Simulation summary

RS-DDH gives SrAg6F8 [R-3, rhombohedral] (-1.5% uniaxial strain parallel to [1-100]) a calculated smallest direct gap of 3.425 eV.